Calculated properties

r2SCAN+U+rVV10 predicts that SnMnTlCl5 (C2/c) has an abs(m_spin) on Mn (SOC) of 4.33 μ_B.
DFT (r2SCAN) predicts that Ti2NpBa3O9 (P-3m1) has an abs(m_spin) on Np (SOC) of 2.36 μ_B.
DFT (r2SCAN) gives MgMnPt4Al2 (R-3m) an abs(m_spin) on Mn (SOC) of 3.96 μ_B and a total spin magnetization with SOC of 4.20 μB per formula unit.
DFT (r2SCAN) gives TaSrBa2O6 (P2_1/c) an abs(m_spin) on O (SOC) of 0.16 μ_B and a total spin magnetization with SOC of 1.00 μB per formula unit.
DFT (r2SCAN) predicts that Nb2TaCaO8 (Cmmm) has an abs(m_spin) on Nb (SOC) of 0.23 μ_B and a total spin magnetization with SOC of 1.00 μB per formula unit.
DFT (r2SCAN) predicts that ZnPt6Rh (P4/mmm) has an abs(m_spin) on Rh (SOC) of 0.79 μ_B, an abs(m_spin) on Pt (SOC) of 0.17 μ_B and a total spin magnetization with SOC of 1.76 μB per formula unit.
r2SCAN+rVV10 gives CrNiTe4 (C2/m) an abs(m_spin) on Cr (SOC) of 2.94 μ_B.
r2SCAN+U gives NpLaF6 (Amm2) an abs(m_spin) on Np (SOC) of 3.39 μ_B and a total spin magnetization with SOC of 3.88 μB per formula unit.
DFT (r2SCAN) predicts that Am2Ge2O7 (Fd-3m) has an abs(m_spin) on Am (SOC) of 5.07 μ_B and a total spin magnetization with SOC of 11.69 μB per formula unit.
DFT (r2SCAN) gives ZnIr2V (P4/mmm) an abs(m_spin) on V (SOC) of 0.61 μ_B and a total spin magnetization with SOC of 0.63 μB per formula unit.
r2SCAN+U predicts that Pu3PdCs2O12 (R-3) has an abs(m_spin) on Pu (SOC) of 1.82 μ_B and a total spin magnetization with SOC of 5.70 μB per formula unit.
r2SCAN+U predicts that FeNiTeO6 (P4_2nm) has an abs(m_spin) on Ni (SOC) of 1.32 μ_B and an abs(m_spin) on Fe (SOC) of 3.90 μ_B.
r2SCAN+rVV10 gives NpY2K2Se6 (C2/m) an abs(m_spin) on Np (SOC) of 2.89 μ_B.
r2SCAN+rVV10 predicts that LiYUSe4 (Imma) has an abs(m_spin) on U (SOC) of 1.88 μ_B.
DFT (r2SCAN) gives Al3NpB4O12 (C2) an abs(m_spin) on Np (SOC) of 3.31 μ_B and a total spin magnetization with SOC of 3.88 μB per formula unit.
r2SCAN+rVV10 gives NaPaSe2 (R-3m) an abs(m_spin) on Pa (SOC) of 1.24 μ_B.
r2SCAN+U gives NpGaInCl6 (P4_2nm) an abs(m_spin) on Np (SOC) of 2.74 μ_B.
DFT (r2SCAN) gives Ir3Ba2SbO12 (C2) an abs(m_spin) on Ir (SOC) of 0.53 μ_B.
DFT (r2SCAN) gives NpPbNa2S4 (P2/m) an abs(m_spin) on Np (SOC) of 2.80 μ_B.
r2SCAN+U gives Pb(VO)2(PO4)2 (P21/c) an abs(m_spin) on V (SOC) of 0.72 μ_B.
r2SCAN+rVV10 gives NpBaRb2Se4 (P2/m) an abs(m_spin) on Np (SOC) of 2.92 μ_B and a total spin magnetization with SOC of 2.88 μB per formula unit.
DFT (r2SCAN) predicts that Pt4Rh3Ni (C2/m) has an abs(m_spin) on Ni (SOC) of 1.11 μ_B, an abs(m_spin) on Pt (SOC) of 0.19 μ_B and a total spin magnetization with SOC of 2.76 μB per formula unit.
r2SCAN+rVV10 predicts that Cs2Li2NpTe4 (C2/m) has an abs(m_spin) on Np (SOC) of 3.12 μ_B.
DFT (r2SCAN) gives PbCuC2O6 (P-1) an abs(m_spin) on Cu (SOC) of 0.70 μ_B.